Calculated properties

## yttrium rhodium aluminum germanide YRh₂AlGe (P4/nmm, #129)
PBEsol+DMFT results
largest lasting moment of a d shell in the paramagnet: 0.031 μB
largest instantaneous moment of a d shell: 1.195 μB
mass enhancement of the quasiparticles: 1.038

## zirconium manganese boride Zr₂Mn₆B (Fm3̄m, #225)
PBEsol+DMFT results
largest lasting moment of a d shell in the paramagnet: 1.560 μB
largest instantaneous moment of a d shell: 2.463 μB
mass enhancement of the quasiparticles: 2.899

## hafnium ruthenium carbide HfRu₃C (Pm3̄m, #221)
PBEsol+DMFT results
largest lasting moment of a d shell in the paramagnet: 0.072 μB
largest instantaneous moment of a d shell: 1.521 μB
mass enhancement of the quasiparticles: 1.173

## intermetallic NiFe₈Pt (Cmmm, #65)
PBEsol+DMFT results
largest lasting moment of a d shell in the paramagnet: 2.077 μB
largest instantaneous moment of a d shell: 2.496 μB

## ordered TiTe₁.₂₅S₀.₇₅ (Cm, #8), cell parameters taken from Hf₄Te₅S₃
PBEsol+DMFT results
largest lasting moment of a d shell in the paramagnet: 0.074 μB
largest instantaneous moment of a d shell: 1.501 μB
mass enhancement of the quasiparticles: 1.144

## Sr₂La₂CuAgO₈ (Amm2, #38)
PBEsol+DMFT results
remark: doubtful: the run may have ended in a false, metastable or unconverged electronic or spin state
largest lasting moment of a d shell in the paramagnet: 0.001 μB
largest instantaneous moment of a d shell: 0.412 μB

## titanium selenide TiSe (Pnma, #62), -1.6% uniaxial deformation along [001]
PBEsol+DMFT results
largest lasting moment of a d shell in the paramagnet: 0.243 μB
largest instantaneous moment of a d shell: 1.635 μB
mass enhancement of the quasiparticles: 1.348

## ordered NiTe₀.₅Se₁.₅ (R3̄m, #166)
PBEsol+DMFT results
largest lasting moment of a d shell in the paramagnet: 0.099 μB
largest instantaneous moment of a d shell: 1.083 μB
mass enhancement of the quasiparticles: 1.119

## intermetallic Mn₆Co₇ (R3̄m, #166)
PBEsol+DMFT results
remark: doubtful: the result may owe much to the strain of another method's geometry
largest lasting moment of a d shell in the paramagnet: 3.461 μB
largest instantaneous moment of a d shell: 3.643 μB

## Fe4Co3 (I4/mmm), at 16 GPa
PBEsol+DMFT results
largest lasting moment of a d shell in the paramagnet: 2.043 μB
largest instantaneous moment of a d shell: 2.456 μB

## chromium iridium arsenide CrIr₅As (P4/mmm, #123)
PBEsol+DMFT results
largest lasting moment of a d shell in the paramagnet: 0.684 μB
largest instantaneous moment of a d shell: 2.110 μB
mass enhancement of the quasiparticles: 1.347

## intermetallic FeNi₅ (Cmmm, #65), +4.5% uniaxial deformation along [001]
PBEsol+DMFT results
largest lasting moment of a d shell in the paramagnet: 2.526 μB
largest instantaneous moment of a d shell: 2.752 μB